{"formula": "GaN(0001), with OH on three in four of the top Ga atoms and H2O on the rest, after adsorbing 1.9 HCl per nm²", "case": "removal of one surface atom as NH3(g), 1.05 nm² cell", "xc": "HSE06//r2SCAN+rVV10", "remark": "not checked against measurements; a rebuilt layer, which a real surface needn't reach; an upper bound; the polar slab has an unscreened field; the starting surface has a lower form", "removal energy (at the easiest site found, with any ligands taken from the surface) [eV]": 0.75}